DFT results

bare β-Si3N4(0001), reaction HfCl4 → HfCl3* + Cl* (dissociative adsorption), 1.50 nm² cell by r²SCAN+rVV10 (remark: other bonds change too; the saddle covers only a later part of the step) → Bader charge of the reacting Si atom at the transition state 2.96 e, Bader charge of the reacting N atom at the transition state -2.20 e, Bader charge of the reacting Hf atom at the transition state 2.52 e, Bader charge of the reacting Cl atom at the transition state -0.64 e
methylated amorphous SiO$_2$ with 2.8 Si-CH$_3$/nm² and 1.4 OH/nm² (model of SiOCH), reaction tBuCOOH → C5H10O2(CH3)* (in which the surface's Si-C bond parts, with what it took from the surface in brackets; tBuCOOH = pivalic acid), 1.45 nm² cell by r²SCAN+rVV10 (remark: one patch of a glass that a learned potential made; the slab may have a lower form) → Bader charge of the reacting Si atom at the transition state 3.28 e, Bader charge of the reacting O atom at the transition state -1.40 e
4H-SiC(000-1) with H on all other sites, reaction SiCl3CH3(g) → SiCl2CH3* + Cl* (dissociative adsorption) at two neighbouring top atoms (bare C and bare C), 0.98 nm² cell by r²SCAN+rVV10 → Bader charge of the reacting Si atom at the transition state 2.92 e, Bader charge of the reacting Cl atom at the transition state -0.60 e
amorphous WO$_3$, OH coverage 4.1 nm⁻² (native WOx model), reaction O-[C3H9Si]* + MoO2Cl2 → O-MoOCl2(O[C3H9Si])* at a full inhibitor layer of (dimethylamino)trimethylsilane (bound by SiMe3(NMe2) + H* → SiC3H9* + C2H7N; 2.7 per nm²), 1.46 nm² cell by r²SCAN+rVV10 (remark: one patch of a glass that a learned potential made) → Bader charge of the reacting Si atom at the transition state 2.99 e, Bader charge of the reacting Mo atom at the transition state 2.46 e
bare TiSi$_2$(001) in the C54 phase, reaction Ru(chd)(CO)3 → Ru(chd)(CO)2* + CO* (with further changes of bonds; Ru(chd)(CO)3 = tricarbonyl(1,3-cyclohexadiene)ruthenium), 1.57 nm² cell by r²SCAN+rVV10 (remark: other bonds change too; the slab has a lower form) → Bader charge of the reacting Si atom at the transition state 0.38 e, Bader charge of the reacting Ru atom at the transition state 0.45 e, Bader charge of the reacting C atom at the transition state -0.15 e
amorphous Si2N2O with 1.7 NH2, 3.4 OH and 3.4 NH per nm², reaction AsH3 → AsH2* + H* (with the H going to the surface's N or O, opening one of the surface's Si-N bonds), 1.18 nm² cell by r²SCAN+rVV10 (remark: one patch of a glass that a learned potential made; the slab has a lower form) → Bader charge of the reacting Si atom at the transition state 3.19 e, Bader charge of the reacting N atom at the transition state -1.70 e, Bader charge of the reacting As atom at the transition state -0.05 e, Bader charge of the reacting H atom at the transition state 0.44 e
clean molybdenum (110) surface, reaction SiH2Cl2 → SiH2Cl* + Cl* (dissociative adsorption), 1.12 nm² cell by r²SCAN+rVV10 → Bader charge of the reacting Si atom at the transition state 1.50 e, Bader charge of the reacting Cl atom at the transition state -0.66 e
clean (110) surface of tungsten, reaction Si2Cl6 → Si2Cl3* + Cl* + Cl* + Cl* (in which further bonds part too), 1.13 nm² cell by r²SCAN+rVV10 → Bader charge of the reacting Si atom at the transition state 2.15 e, Bader charge of the reacting Cl atom at the transition state -0.79 e
amorphous HfO2 with 6.7 OH per nm², reaction O-H* + SiPh(OMe)3 → O-SiPh(OMe)2* + MeOH (SiPh(OMe)3 = trimethoxy(phenyl)silane), 1.19 nm² cell by r²SCAN+rVV10 (remark: one patch of a glass that a learned potential made; the saddle covers only part of the step) → Bader charge of the reacting Si atom at the transition state 3.23 e
amorphous TiO$_2$ surface bearing 4.1 OH groups per nm², reaction O-[C5H13O2Si]* + MoO2Cl2 → O-MoOCl2(O[C5H13O2Si])* at a full inhibitor layer of trimethoxy(propyl)silane (bound by Si(nPr)(OMe)3 + H* → SiC5H13O2* + CH4O; 2.0 per nm²), 1.46 nm² cell by r²SCAN+rVV10 (remark: an unconfirmed saddle; one patch of a glass that a learned potential made) → Bader charge of the reacting Si atom at the transition state 3.18 e, Bader charge of the reacting Mo atom at the transition state 2.55 e